Computed values

According to DFT (PBEsol), NbTiGeSi3 in C2 has a ρ(300 K) of 12.3 micro-ohm cm.
According to PET-OMAD-S (machine-learned potential), tetragonal CaZnSi in P4/nmm has a c$_{44}$ of 39.64 GPa, an isotropic Poisson ratio (VRH) of 0.235, a polycrystalline longitudinal sound velocity of 5.388 km s⁻¹, a polycrystalline transverse sound velocity of 3.172 km s⁻¹ and an elastic Debye temperature θ$_D$ of 387.0 K.
At the r2SCAN meta-GGA level, cubic ScZrAl$_4$ in F$\bar{4}$3m shows a density of electronic states g(E) within roughly 0.2 eV on either side of the Fermi level of 0.362 states/eV per atom, a ħω_p (directional average) of 2.800 eV and an orientation-averaged ρλ product of 25.92 10⁻¹⁶ Ω m².
According to DFT (PBEsol), Cd4Hg2Se2TeS3 in C2 has an average volume per atom of 27.5 Å³/atom.
At the HSE06 hybrid DFT level, rhombohedral Ca$_2$RhPt$_3$ in R$\bar{3}$m (strained +4.5% in shear between [1$\bar{1}$00] and [0001]) (remark: without LO-TO splitting) shows a highest Γ-point phonon frequency of 242 1/cm.
At the SG4 level, tetragonal Hf$_2$N$_2$S in I4/mmm (remark: doubtful) shows an electron effective mass m* of 0.31 mₑ.
At the HSE06 hybrid DFT level, orthorhombic Ni$_3$PtAl$_4$ in Pmmm (remark: without LO-TO splitting) shows a highest Γ-point phonon frequency of 353 1/cm.
According to HSE06 hybrid DFT, cubic MgHf$_3$N$_4$ in Pm$\bar{3}$m has a density of electronic states g(E) within roughly 0.2 eV on either side of the Fermi level of 0.128 states/eV per atom.
At the r2SCAN meta-GGA level, Zr3VCo2 in Fmm2 (remark: doubtful: the cell and its end members may not have kept one structure) shows a ΔE$_{mix}$ vs. I4/mcm V$_2$Co and I4/mcm Zr$_2$Co of 100.7 meV per atom.
At the DFT (PBEsol) level, monoclinic BeZn$_4$Se$_2$Te$_3$ in Cm (under an applied pressure of 2 GPa) (remark: doubtful) shows a static k value of 10.4.
According to r2SCAN+rVV10, monoclinic ZnCdAs$_4$ in P2/m (remark: doubtful: it includes the strain energy of another functional's geometry) has a ΔE$_{mix}$ vs. P$\bar{3}$m1 CdAs$_2$ and P$\bar{3}$m1 ZnAs$_2$ of 14.53 meV per atom.
According to PBE0, Pt2P3N in P21 (-3% uniaxial strain along [010]) has a calculated E$_g$ of 1.41 eV.
At the PET-OMat-S (machine-learned potential) level, Ta3Pd in Cmmm (remark: without LO-TO splitting) shows a highest Γ-point phonon frequency of 173 1/cm.
According to optB88-vdW, Ag2Bi2S3Se in C2 has a calculated E$_g$^dir of 0.565 eV.
According to r2SCAN meta-GGA, Cd2BeSeTe2 in P3m1 has an electron effective mass m* of 0.13 mₑ.
According to DFT-LDA, ZnSiPAs in I212121 has a ΔH$_f$ of -0.24 eV per atom.